Calculated properties

Crystal, Space group, System, Functional, Remark, Result
TlLa(CO3)2, C2/c, (10-1) surface, r²SCAN+rVV10, perhaps lowered by a distortion, surface energy per unit area 0.44 J/m²
BiGa15Te8Se32, I-4, -, HSEsol, -, calculated energy gap 1.77 eV
Al4GeTe4, I-4, -, r²SCAN+rVV10, -, rigidity modulus 25 GPa; tensile modulus 63 GPa
CsCd4As3, P4/mmm, -, r2SCAN, -, magnetic moment per atom 0.00 μB per atom
InGeTe, R-3m, -, r²SCAN+rVV10, -, formation energy per atom -0.26 eV atom⁻¹
Nb2C, P-3m1, F interstitial (F_i), PBEsol, -, binding energy for single-F insertion 1.67 eV; effective volume of one added fluorine atom 9.8 Å3; net cell magnetic moment change ΔM for one added F atom 0.00 μB
NaAgIn2Se4, I-4, -, r2SCAN, -, formation energy per atom -0.76 eV atom⁻¹
Ti4O5, I4/m, -, r2SCAN, -, volumetric mass density 5.00 g/cm³; formation energy ΔEcp relative to the most competing phases 56 meV atom⁻¹; cohesion energy 6.61 eV atom⁻¹; density of states at the Fermi level 0.39 per eV per atom
YCo3Ga2, P6/mmm, -, r2SCAN, -, net transport spin polarization along the majority-spin direction 0.00 %; lowest plasma frequency ωp along any direction 1.65 eV; largest principal value of the plasma frequency tensor 2.01 eV; ρ0λ 31.0 10⁻¹⁶ Ω m²; best-axis ρλ product 25.8 10⁻¹⁶ Ω m²; ρλ along the worst axis 34.5 10⁻¹⁶ Ω m²
Cr3S4-type FeTi2S4, C2/m, -, r2SCAN, with most of the surface rearranged, crystal elongation from the Wulff construction 1.08; ECS flatness 1.162; area fraction of the dominant facet family in the Wulff shape 54 %; ⟨γ⟩_Wulff 0.52 J/m²; ΔEf (5 nm particle) -1.251 eV atom⁻¹; Wulff shape sphericity Ψ 0.84
Mg8Cd16Zn7CoSe32, I-4, -, r²SCAN+rVV10, -, rigidity modulus 18 GPa; tensile modulus 49 GPa
YIr3, R-3m, (10-14) surface, r2SCAN, -, surface energy per unit area 2.23 J/m²
Zr2GeN, P63/mmc, -, r2SCAN, -, mean atomic volume 15.9 Å3/atom
Ti8V24BC8, Pm, non-spin-polarized, r2SCAN, -, volumetric mass density 5.82 g/cm³; cohesion energy 5.62 eV atom⁻¹; density of states at the Fermi level 0.663 per eV per atom
BaMg2S3, Immm, "neutral missing S atom (VS), under sulfur-rich conditions", r2SCAN, -, E_form 4.59 eV
Zr4CoCu, I422, (112) surface, r2SCAN, -, surface energy per unit area 1.85 J/m²
(101) CuFeIrS4 surface, Imma, -, r2SCAN, -, r2SCAN-calculated adsorption energy E_ads for H2O -0.94 eV; r2SCAN-calculated adsorption energy E_ads for NH3 -1.32 eV; H2O adsorption energy minus NH3 adsorption energy with the r2SCAN meta-GGA functional 0.379 eV
HfSnF6, Fm-3m, -, r²SCAN0, -, formation energy per atom -3.45 eV atom⁻¹
LuAg4, I4/m, -, r2SCAN, -, bulk modulus B0 98 GPa
BiInTe, Pnma, -, r²SCAN+rVV10, -, surface V_Te formation energy 1.54 eV
Ag16Sn7RuTe8S16, P1, (2-11) surface, r²SCAN+rVV10, -, surface energy per unit area 0.39 J/m²
Y16Hf15SbO56, R-3m, -, r2SCAN, -, volumetric mass density 7.46 g/cm³; formation energy ΔEcp relative to the most competing phases 49 meV atom⁻¹; cohesion energy 7.42 eV atom⁻¹; density of states at the Fermi level 0.06 per eV per atom
La2NiBi4, P-4m2, -, r2SCAN, -, rigidity modulus 30 GPa; tensile modulus 77 GPa
La3Zn2, I4/mmm, (001) surface, r2SCAN, "on (001), next to La", activation barrier Ea for dissociative adsorption of CH4(g) calculated with the r2SCAN functional 0.85 eV; transition-state (TS) energy for CH4 splitting at the r2SCAN level 0.85 eV